{"formula": "Ba2SrZn2Ga2", "sg": "R-3m", "case": "(11-20) facet, 11.2 Å slab", "xc": "HSE06 hybrid DFT", "density of states within about 0.2 eV of the Fermi level [states/eV per atom]": 0.653}
{"formula": "CrPt5", "sg": "P4/mmm", "case": "(110) facet, 5.7 Å slab", "xc": "r2SCAN meta-GGA", "remark": "doubtful: the cells may differ in a second way, such as a distortion that only some of them made, so their differences needn't come from the stated change", "magnetic moment [μB per atom]": 0.52}
{"formula": "pyrochlore Ca2Ta2O7", "case": "Si substitutional on O (SiO) (next to 4 Ca), on 1 of 28 sublattice sites", "xc": "r2SCAN meta-GGA", "net spin moment of the cell [μB]": 2}
{"formula": "Cd3ZnS4", "sg": "R3m", "case": "neutral vacant Cd site (VCd) (site 1 of 3), periodic cell with 32 atoms", "xc": "r2SCAN meta-GGA", "mean outward shift of the defect site's first shell of neighbours [Å]": -0.068, "largest shift of a host atom [Å]": 0.117}